Computed values

Q: What does r2SCAN+rVV10 with HSE06 band edges give for interstitial Sr in Sr3TeS2 [Immm] (in the growth that favours it most) (remark: further charges may be stable)?
A: The E$_{f}$(q = +2, E$_{F}$ = E$_{VBM}$) is -1.03 eV, the E$_{f}$(q = +1, E$_{F}$ = E$_{VBM}$) is 1.45 eV and the E$_{f}$(q = 0, E$_{F}$ = E$_{VBM}$) is 4.06 eV.

Task: estimate the r2SCAN with HSE06 band edges result for a vacant indium site in Sr$_{2}$InTaO$_{6}$ [I4/m, #87] (at the defect's most favorable μ limit) (remark: further charges may be stable; The perfect crystal gains by a distortion that a defect or a carrier set off in another calculation, so it is probably unstable at 0 K, and these numbers are for the undistorted form).
Answer: E$_{f}$(q = +1, E$_{F}$ = E$_{VBM}$) 3.03 eV, E$_{f}$(q = 0, E$_{F}$ = E$_{VBM}$) 4.82 eV, E$_{f}$(q = -1, E$_{F}$ = E$_{VBM}$) 6.78 eV and E$_{f}$(q = -3, E$_{F}$ = E$_{VBM}$) 9.10 eV

Task: estimate the r²SCAN result for a neutral vacant magnesium site in SrMg$_{2}$Au [Cmcm, #63] (μ_Mg at the Mg-rich limit).
Answer: formation energy of the unrelaxed defect 1.32 eV

Q: What does r2SCAN+rVV10 with HSE06 band edges give for a vacant cadmium site in RbCdCl$_{3}$ [Pnma, #62]?
A: The free-to-bound emission linewidth at 300 K (electron capture in charge state -1) is 0.69 eV.